Simulation summary

r²SCAN+D3 predicts that amorphous Te0.464Se0.336Ga0.14Sb0.06 (remark: a learned potential made the glass) has a computed energy gap excluding band tails of 0.978 eV.
HSE06 predicts that amorphous Ge21S79 (remark: a learned potential made the glass) has a computed energy gap excluding band tails of 3.200 eV.
HSE06 gives amorphous S0.45Ge0.35Si0.2 (remark: a learned potential made the glass) a computed energy gap excluding band tails of 2.223 eV.
HSE06 predicts that amorphous As25Se65.2Te9.8 (remark: a learned potential made the glass) has a computed energy gap excluding band tails of 1.951 eV.